Simulation summary

r²SCAN run on YMn3Ni2 (Amm2) finished: volume scaling exponent of the magnetic moment = 0.73, modulus of hydrostatic compression = 95.5 GPa
r²SCAN run on SrLa2Ir (R3m) finished: volume scaling exponent of the magnetic moment = -1.22, modulus of hydrostatic compression = 22.4 GPa
r2SCAN+U run on MnRh2TeO8 (P2/m) finished: volume scaling exponent of the magnetic moment = 1.13